Relaxed structures from a DFT study of interstitial Ag in Al2SbAs (P-4m2)

They can include metastable forms and reference structures, such as a clean host or a free molecule. Learned potentials proposed many of the starting structures, and made any amorphous part.

A periodic cell (AgAl24As12Sb12, charge +3), relaxed in HSE06:
49
Lattice="-4.1789 -8.3578 -5.9181 4.1789 -8.3578 5.9181 -8.3578 4.1789 5.9181" pbc="T T T"
As -2.079 -10.457 -2.912
As -6.335 -6.263 -2.917
As -2.081 -6.263 -2.886
Al -2.101 -12.577 -1.607
Al -6.26 -8.37 -1.583
Al -2.091 -8.382 -1.558
Al -2.101 -4.152 -1.553
Al -6.241 -4.134 -1.612
Sb -8.374 -4.184 -0.055
Sb -4.184 -8.348 -0.003
Sb -4.193 -4.172 0.009
Al -4.156 -10.449 1.567
Al -8.401 -6.277 1.628
Al -4.161 -6.267 1.589
Al -0.006 -6.269 1.626
Al -4.144 -2.084 1.595
Al -0.067 -14.626 1.73
Al 0.046 -10.42 1.655
Al -8.289 -2.078 1.708
Al 0.024 -2.115 1.673
As -6.271 -10.456 2.891
As -2.079 -10.448 2.921
As -6.275 -6.202 2.893
As 2.102 -10.439 3.01
As -2.095 -6.272 2.957
As -6.21 -2.087 2.979
As -2.082 -2.087 2.966
Al -6.292 -12.626 4.199
Al -6.28 -8.28 4.195
Al -2.046 -8.375 4.285
Al 2.071 -8.323 4.319
Al -6.264 -4.172 4.322
Al -2.063 -4.187 4.31
Al -6.278 -0.004 4.326
Ag -6.268 -10.446 5.927
Sb 0.002 -8.369 5.91
Sb -8.348 -8.341 5.902
Sb -4.179 -8.34 5.851
Sb -8.342 -4.181 5.91
Sb -4.165 -4.198 5.879
Sb 0.01 -4.181 5.903
Sb -8.354 0.008 5.921
Sb -4.186 0.012 5.89
Sb -8.355 4.155 5.91
Al -4.224 -6.259 7.54
Al -0.006 -6.27 7.483
Al -4.208 -2.097 7.504
As -2.102 -6.34 8.808
As -6.268 -2.097 8.866

A periodic cell (AgAl24As12Sb12, charge -1), relaxed in HSE06:
49
Lattice="-4.1789 -8.3578 -5.9181 4.1789 -8.3578 5.9181 -8.3578 4.1789 5.9181" pbc="T T T"
As -6.352 -6.269 -2.943
As -2.076 -6.268 -2.938
Al -2.116 -12.538 -1.61
Al -6.285 -8.36 -1.592
Al -2.084 -8.364 -1.589
Al -6.258 -4.174 -1.612
Al -2.064 -4.171 -1.601
Sb -0.037 -12.511 0.003
Sb -8.348 -8.355 0.028
Sb -4.187 -8.345 -0.003
Sb -8.33 -4.196 0.001
Sb -4.162 -4.175 -0.022
Sb -0.036 -0.028 0.006
Al -4.182 -10.446 1.581
Al -0.012 -10.423 1.599
Al -8.35 -6.266 1.61
Al -0.006 -6.265 1.597
Al -4.176 -6.248 1.582
Al -4.12 -2.09 1.578
Al 0.014 -2.112 1.608
Al -0.071 -14.626 1.658
Al -8.278 -2.08 1.653
As -6.273 -10.454 2.94
As -6.259 -6.196 2.947
As 2.078 -10.45 2.95
As -2.1 -10.444 2.95
As -10.437 -6.268 2.965
As -2.093 -6.263 2.954
As 2.086 -6.267 2.957
As -6.172 -2.092 2.966
As -2.064 -2.092 2.968
Al -6.278 -12.603 4.262
Al -2.072 -8.351 4.299
Al 2.078 -8.361 4.294
Al -6.274 -8.297 4.256
Al -6.247 -4.153 4.327
Al -2.101 -4.18 4.322
Al -6.241 -0.03 4.327
Ag -6.268 -10.45 5.921
Sb 0.007 -8.364 5.899
Sb -4.151 -8.334 5.91
Sb -8.346 -4.165 5.917
Sb -4.174 -4.187 5.939
Sb -0.017 -4.188 5.92
Sb -8.336 -0.008 5.918
Al -4.197 -6.271 7.526
Al -0.047 -6.289 7.5
Al -4.188 -2.095 7.514
As -2.113 -6.344 8.871

A periodic cell (AgAl24As12Sb12, charge +2, net moment 1 μB), relaxed in HSE06:
49
Lattice="-4.1789 -8.3578 -5.9181 4.1789 -8.3578 5.9181 -8.3578 4.1789 5.9181" pbc="T T T"
As -2.084 -10.477 -2.922
As -6.334 -6.285 -2.906
As -2.083 -6.285 -2.897
Al -2.11 -12.587 -1.603
Al -6.262 -8.393 -1.573
Al -2.094 -8.402 -1.562
Al -6.246 -4.162 -1.599
Al -2.102 -4.174 -1.559
Sb -0.009 -12.54 -0.002
Sb -4.182 -8.371 0.011
Sb -8.352 -4.207 -0.01
Sb -4.189 -4.193 0.018
Sb -0.002 -4.195 0.009
Sb -0.02 -0.044 0.004
Al -4.16 -10.466 1.577
Al 0.025 -10.446 1.639
Al -8.385 -6.299 1.632
Al -4.161 -6.286 1.589
Al -0.011 -6.29 1.614
Al -4.147 -2.106 1.596
Al -0.083 -14.647 1.706
Al -8.271 -2.101 1.703
Al 0.014 -2.132 1.652
As -6.268 -10.476 2.924
As -2.085 -10.465 2.944
As -6.264 -6.237 2.925
As 2.093 -10.461 2.997
As -2.093 -6.289 2.966
As 2.084 -6.294 2.954
As -6.202 -2.11 3.005
As -2.082 -2.108 2.974
Al -6.283 -12.636 4.245
Al -6.266 -8.309 4.242
Al -2.052 -8.386 4.298
Al 2.062 -8.354 4.319
Al -6.257 -4.199 4.348
Al -2.07 -4.204 4.322
Al -6.267 -0.023 4.351
Sb -4.155 -8.362 5.899
Sb 0 -8.384 5.927
Sb -8.35 -4.202 5.92
Sb -4.159 -4.211 5.913
Sb 0.005 -4.198 5.923
Sb -4.175 -0.013 5.924
Ag -6.268 -10.468 5.966
Al -4.21 -6.276 7.544
Al -0.008 -6.289 7.491
Al -4.202 -2.115 7.516
As -2.095 -6.347 8.843

A periodic cell (AgAl24As12Sb12, charge +1), relaxed in DD-RSH-CAM:
49
Lattice="-4.1789 -8.3578 -5.9181 4.1789 -8.3578 5.9181 -8.3578 4.1789 5.9181" pbc="T T T"
As -2.089 -10.474 -2.941
As -6.328 -6.288 -2.904
As -2.083 -6.287 -2.919
Al -2.107 -12.575 -1.609
Al -6.27 -8.394 -1.573
Al -2.088 -8.398 -1.577
Al -6.255 -4.17 -1.596
Al -2.093 -4.178 -1.576
Sb -0.027 -12.536 0.009
Sb -8.351 -8.375 0.023
Sb -4.178 -8.373 0.01
Sb 0.003 -8.378 0.008
Sb -8.333 -4.216 0.019
Sb -4.181 -4.193 0.011
Sb -0.004 -4.2 0.013
Sb -0.041 -0.048 0.014
Al -4.166 -10.465 1.587
Al 0.009 -10.45 1.611
Al -8.375 -6.301 1.617
Al -4.163 -6.283 1.588
Al -0.011 -6.29 1.593
Al -4.15 -2.108 1.596
Al 0.005 -2.13 1.621
Al -0.094 -14.648 1.669
Al -8.256 -2.102 1.677
As -6.27 -10.476 2.942
As -6.26 -6.246 2.938
As -2.087 -10.463 2.955
As 2.087 -10.464 2.974
As -2.088 -6.284 2.964
As 2.08 -6.292 2.953
As -6.2 -2.111 3.016
As -2.08 -2.111 2.975
Al -6.279 -12.634 4.274
Al -2.063 -8.377 4.302
Al 2.064 -8.366 4.309
Al -6.26 -8.311 4.271
Al -2.082 -4.201 4.326
Al -6.254 -4.204 4.358
Al -6.262 -0.022 4.361
Sb -4.135 -8.356 5.928
Sb 0 -8.382 5.926
Sb -4.16 -4.202 5.932
Sb 0.004 -4.196 5.924
Ag -6.262 -10.472 5.967
Al -4.201 -6.274 7.527
Al -0.01 -6.288 7.496
Al -4.199 -2.112 7.51
As -2.094 -6.339 8.859

A periodic cell (AgAl24As12Sb12, net moment 1 μB), relaxed in DD-RSH-CAM:
49
Lattice="-4.1789 -8.3578 -5.9181 4.1789 -8.3578 5.9181 -8.3578 4.1789 5.9181" pbc="T T T"
As -2.084 -10.471 -2.941
As -6.345 -6.289 -2.914
As -2.081 -6.288 -2.926
Al -2.112 -12.568 -1.605
Al -6.279 -8.389 -1.575
Al -2.085 -8.39 -1.579
Al -6.259 -4.18 -1.598
Al -2.079 -4.186 -1.585
Sb -0.032 -12.534 0.01
Sb -8.35 -8.376 0.034
Sb -4.181 -8.37 0.009
Sb 0.007 -8.371 0.009
Sb -8.331 -4.216 0.018
Sb -4.172 -4.194 -0.001
Sb -0.038 -0.047 0.015
Al -4.176 -10.465 1.59
Al -0.001 -10.447 1.609
Al -8.362 -6.293 1.621
Al -4.169 -6.276 1.591
Al -0.009 -6.287 1.6
Al -4.135 -2.108 1.592
Al 0.011 -2.131 1.62
Al -0.091 -14.646 1.673
Al -8.26 -2.102 1.676
As -6.258 -6.229 2.949
As -6.271 -10.475 2.951
As -2.093 -10.463 2.956
As 2.081 -10.468 2.968
As -2.09 -6.283 2.965
As 2.083 -6.29 2.959
As -6.181 -2.113 3.002
As -2.072 -2.111 2.976
Al -6.277 -12.63 4.273
Al -2.069 -8.375 4.304
Al 2.071 -8.373 4.306
Al -6.265 -8.312 4.268
Al -6.25 -4.19 4.349
Al -2.092 -4.2 4.329
Al -6.251 -0.036 4.351
Sb -4.142 -8.356 5.926
Sb 0.003 -8.382 5.917
Sb -4.167 -4.206 5.942
Sb -0.006 -4.201 5.928
Sb -8.349 -0.024 5.929
Ag -6.267 -10.469 5.961
Al -4.199 -6.283 7.534
Al -0.03 -6.297 7.504
Al -4.191 -2.115 7.52
As -2.104 -6.354 8.871

A periodic cell (AgAl24As12Sb12, charge +3), relaxed in DD-RSH-CAM:
49
Lattice="-4.1789 -8.3578 -5.9181 4.1789 -8.3578 5.9181 -8.3578 4.1789 5.9181" pbc="T T T"
As -2.08 -10.456 -2.914
As -6.335 -6.264 -2.916
As -2.081 -6.263 -2.891
Al -2.1 -12.573 -1.609
Al -6.262 -8.371 -1.583
Al -2.089 -8.38 -1.562
Al -2.098 -4.154 -1.558
Al -6.243 -4.136 -1.612
Sb -8.367 -4.19 -0.054
Sb -4.183 -8.348 -0.005
Sb -4.191 -4.171 0.005
Sb -0.005 -0.03 -0.009
Al -4.158 -10.449 1.573
Al -8.399 -6.277 1.628
Al -4.16 -6.266 1.593
Al -0.004 -6.269 1.627
Al -4.143 -2.084 1.599
Al -0.071 -14.626 1.726
Al 0.042 -10.421 1.654
Al -8.285 -2.078 1.705
Al 0.023 -2.115 1.672
As -6.272 -10.456 2.896
As -2.08 -10.447 2.924
As -6.275 -6.202 2.894
As 2.1 -10.441 3.006
As -2.093 -6.271 2.956
As -6.208 -2.087 2.98
As -2.082 -2.088 2.967
Al -6.292 -12.629 4.204
Al -6.278 -8.277 4.199
Al -2.048 -8.372 4.285
Al 2.072 -8.328 4.317
Al -6.264 -4.172 4.321
Al -2.066 -4.188 4.309
Al -6.277 -0.004 4.325
Ag -6.268 -10.446 5.927
Sb 0.002 -8.369 5.907
Sb -8.355 -8.335 5.902
Sb -4.171 -8.335 5.853
Sb -8.342 -4.179 5.908
Sb -4.166 -4.195 5.879
Sb 0.009 -4.18 5.901
Sb -8.354 0.007 5.919
Sb -4.186 0.01 5.89
Al -4.222 -6.258 7.54
Al -0.006 -6.27 7.488
Al -4.207 -2.096 7.507
As -2.102 -6.339 8.809
As -6.268 -2.097 8.869

A periodic cell (AgAl24As12Sb12, charge -1), relaxed in DD-RSH-CAM:
49
Lattice="-4.1789 -8.3578 -5.9181 4.1789 -8.3578 5.9181 -8.3578 4.1789 5.9181" pbc="T T T"
As -6.356 -6.269 -2.939
As -2.077 -6.269 -2.941
Al -2.117 -12.54 -1.612
Al -6.283 -8.362 -1.592
Al -2.085 -8.364 -1.591
Al -6.257 -4.171 -1.614
Al -2.066 -4.171 -1.603
Sb -0.037 -12.51 0.003
Sb -8.347 -8.355 0.028
Sb -4.186 -8.345 -0.003
Sb -8.328 -4.197 0.001
Sb -4.162 -4.176 -0.022
Sb -0.037 -0.03 0.006
Al -4.182 -10.445 1.582
Al -0.01 -10.422 1.601
Al -8.353 -6.267 1.612
Al -0.007 -6.265 1.598
Al -4.173 -6.249 1.583
Al -4.12 -2.091 1.578
Al 0.015 -2.114 1.61
Al -0.078 -14.626 1.663
Al -8.271 -2.08 1.658
As -6.272 -10.453 2.943
As -2.099 -10.444 2.948
As -6.258 -6.192 2.943
As 2.078 -10.45 2.953
As -10.438 -6.269 2.967
As -2.093 -6.263 2.955
As 2.086 -6.267 2.956
As -6.169 -2.093 2.97
As -2.065 -2.092 2.967
Al -6.278 -12.61 4.258
Al -2.07 -8.353 4.295
Al 2.077 -8.358 4.292
Al -6.274 -8.29 4.252
Al -6.247 -4.154 4.329
Al -2.099 -4.179 4.32
Al -6.242 -0.03 4.329
Ag -6.269 -10.449 5.921
Sb 0.007 -8.363 5.9
Sb -4.149 -8.333 5.91
Sb -8.348 -4.165 5.917
Sb -4.172 -4.186 5.938
Sb -0.016 -4.186 5.92
Sb -8.338 -0.008 5.918
Al -4.199 -6.269 7.527
Al -0.046 -6.287 7.499
Al -4.188 -2.095 7.516
As -2.112 -6.348 8.867

A periodic cell (AgAl24As12Sb12, charge +2, net moment 1 μB), relaxed in DD-RSH-CAM:
49
Lattice="-4.1789 -8.3578 -5.9181 4.1789 -8.3578 5.9181 -8.3578 4.1789 5.9181" pbc="T T T"
As -2.085 -10.476 -2.924
As -6.335 -6.286 -2.905
As -2.083 -6.285 -2.9
Al -2.109 -12.585 -1.604
Al -6.264 -8.393 -1.574
Al -2.093 -8.401 -1.565
Al -6.247 -4.164 -1.599
Al -2.101 -4.176 -1.562
Sb -0.015 -12.535 -0.002
Sb -4.181 -8.371 0.01
Sb -8.347 -4.212 -0.009
Sb -4.187 -4.193 0.015
Sb -0.001 -4.197 0.008
Sb -0.025 -0.048 0.004
Al -4.162 -10.466 1.582
Al 0.022 -10.446 1.638
Al -8.384 -6.3 1.632
Al -4.161 -6.285 1.592
Al -0.01 -6.289 1.615
Al -4.147 -2.106 1.599
Al -0.087 -14.647 1.704
Al -8.267 -2.101 1.701
Al 0.012 -2.132 1.651
As -6.268 -10.476 2.928
As -2.086 -10.464 2.946
As -6.264 -6.236 2.924
As 2.091 -10.462 2.994
As -2.092 -6.288 2.965
As 2.084 -6.294 2.956
As -6.2 -2.11 3.007
As -2.082 -2.109 2.975
Al -6.282 -12.64 4.248
Al -6.266 -8.306 4.245
Al -2.054 -8.384 4.298
Al 2.062 -8.357 4.317
Al -6.256 -4.199 4.347
Al -2.072 -4.204 4.321
Al -6.266 -0.023 4.35
Sb -4.149 -8.357 5.9
Sb 0 -8.384 5.925
Sb -8.35 -4.2 5.919
Sb -4.16 -4.209 5.913
Sb 0.005 -4.198 5.921
Sb -4.175 -0.015 5.925
Ag -6.268 -10.468 5.965
Al -4.209 -6.276 7.544
Al -0.009 -6.289 7.494
Al -4.2 -2.115 7.519
As -2.096 -6.348 8.843
